Computed values

Task: estimate the PBEsol+D3(BJ) result for orthorhombic NaAgS [#67] (remark: doubtful: it relaxed to a cell whose proportions differ from the given one's by over 8%).
Answer: formation energy per atom -0.64 eV atom⁻¹

Task: estimate the DFT-PBEsol result for orthorhombic ordered Ta$_{1.5}$Nb$_{1.5}$Ir [#25].
Answer: formation energy per atom -0.45 eV atom⁻¹

Q: What does DFT-PBEsol give for tetragonal CuPd$_{2}$In$_{3}$ [#123]?
A: The formation energy per atom is -0.33 eV atom⁻¹.

Q: What does optB86b-vdW give for TaMoS3Te [P3m1] (remark: doubtful)?
A: The formation energy per atom is -0.83 eV atom⁻¹.